Tl₂BaGeTe₄ [P4̄2₁c], (101) face by r2SCAN → E_surf 0.3 J/m2